First-principles data

Compound & Space group & System & Functional & Remark & Result \\
\hline
MnFe2Ni & I4/mmm & ε_biax = +2% in the (001) plane & r²SCAN-L & - & net spin moment 1.34 μB per atom \\
MoRu3 & P63/mmc & - & DFT-r2SCAN & - & volume 14.0 Å³ per atom \\
Ba3Sr3As2PBr3 & Cm & ε_biax = +1.2% in the (010) plane & DFT-PBEsol & - & volume 34.6 Å³ per atom \\
Ba2SrIn & P4mm & - & DFT-PBEsol & without LO-TO splitting & maximum zone-center phonon frequency (no LO-TO splitting) 101 cm⁻¹ \\
KSc2NbO6 & R3 & on the lattice of KLu2NbO6 & DD-RSH-CAM & - & calculated minimum direct band gap 6.528 eV \\
Ti2NbC2Si & P63mc & - & DFT-PBEsol & - & C33 372.0 GPa; C44 172.0 GPa; Poisson's ratio (Voigt–Reuss–Hill average) 0.247; polycrystalline longitudinal sound velocity 8.371 km s⁻¹; transverse elastic wave velocity in the polycrystal 4.853 km s⁻¹; elastic-constant Debye temperature T_D 700.1 K \\
KMg4As3 & R-3m & - & DFT-r2SCAN & without LO-TO splitting & maximum zone-center phonon frequency (no LO-TO splitting) 353 cm⁻¹ \\
KLi2Bi & Pmmn & - & DFT-PBEsol & - & volume 28.2 Å³ per atom \\
Ga3AlSbAs3 & P3m1 & - & DFT-HSE06 & - & calculated band gap 0.27 eV \\
TlInSeCl6 & I-4 & -0.8% uniaxial deformation along [001] & DD-RSH-CAM & - & calculated band gap 3.51 eV \\
IrSiGe & Pmn21 & - & PET-OMat-S (machine-learned potential) & - & volume 16.6 Å³ per atom \\
ScZr2PdCu2Al3 & Amm2 & - & DFT-PBEsol & - & intrinsic resistivity at 300 K 51.2 μΩ-cm \\
MgPbS2 & P63mc & - & rVV10 & - & compression modulus 42 GPa \\
AlVO4 (aluminum orthovanadate) & F-43m & - & DFT-r2SCAN & without LO-TO splitting & maximum zone-center phonon frequency (no LO-TO splitting) 1055 cm⁻¹ \\
Rb2Cd2F4BrCl & I4mm & - & DFT-r2SCAN & - & volume 23.6 Å³ per atom \\
CsK2Na2H5 & C2/m & - & PET-MAD-S 1.6 (machine-learned potential) & - & volume 21.5 Å³ per atom \\